Calculated properties

Mg2Ga (P-62c), (10-10)-oriented surface by the study of adsorption in HSE06 (starting from r²SCAN's structures) -> adsorption energy of Cl by HSE06 -2.102 eV
Y2Al3Si (R-3m), (0001) surface by the study of adsorption in HSE06 (starting from r²SCAN's structures) -> adsorption energy of Cl by HSE06 -2.318 eV
Ti3NbGe2C2 (P3m1), (10-10)-oriented surface by the study of adsorption in HSE06 (starting from r²SCAN's structures) (remark: on one of two sides that nearly tie) -> adsorption energy of Cl by HSE06 -1.713 eV
Cu4ZnAl5 (P-3m1), (11-20)-oriented surface by the study of adsorption in HSE06 (starting from r²SCAN's structures) -> adsorption energy of Cl by HSE06 -1.29 eV
La2MoN3 (Immm), (001)-oriented surface by the study of adsorption in HSE06 (starting from r²SCAN's structures) -> adsorption energy of Cl by HSE06 -2.20 eV
Ti4BN2 (Cmcm), (130)-oriented surface by the study of adsorption in HSE06 (starting from r²SCAN's structures) -> adsorption energy of Cl by HSE06 -2.948 eV
MgZrAl2 (P4/mmm), (111)-oriented surface by the study of adsorption in HSE06 (starting from r²SCAN's structures) -> adsorption energy of Cl by HSE06 -1.859 eV
Ti4C3N (R-3m), (01-18)-oriented surface by the study of adsorption in HSE06 (starting from r²SCAN's structures) -> adsorption energy of Cl by HSE06 -0.767 eV
La2Al17 (R-3m), (10-11)-oriented surface by the study of adsorption in HSE06 (starting from r²SCAN's structures) -> adsorption energy of Cl by HSE06 -1.647 eV
Ti5CN4 (R-3m), (10-110) surface by the study of adsorption in HSE06 (starting from r²SCAN's structures) -> adsorption energy of Cl by HSE06 -1.567 eV